Simulation summary

At the GGA-PBEsol level, Sr$_2$CoO$_3$ (Immm) (remark: without LO-TO splitting) shows an ω$_{max}$(Γ) of 619 1/cm.
At the HSE level, NaSrInF$_6$ (P312) (at 7.5 GPa) shows a calculated energy gap of 8.02 eV.
At the SevenNet-l3i5 (machine-learned potential) level, KGaGeSeS$_3$ (P1) shows a softest optical mode frequency at q = 0 (negative if unstable) of 48.25 1/cm.
At the optB88-vdW level, CdSnSiO$_5$ (C2/c) (at 16 GPa) shows a calculated energy gap of 2.60 eV.
According to HSE, Ni$_2$GeSb (P$\bar{6}$m2) has a ΔH$_f$ of -0.30 eV atom⁻¹.
According to GW (G0W0@r2SCAN), Sr2ZnTe2F2 (P-4m2) has a calculated minimum vertical band gap of 3.278 eV.
According to GGA-PBEsol, La$_3$AlO (Pm$\bar{3}$m) (+3.38% shear strain between [110] and [001]) (remark: without LO-TO splitting) has an ω$_{max}$(Γ) of 375 1/cm.
At the TPSSh level, LaFClI (R3m) (+1.5% biaxial strain in the (0001) plane) shows a calculated minimum vertical band gap of 4.119 eV.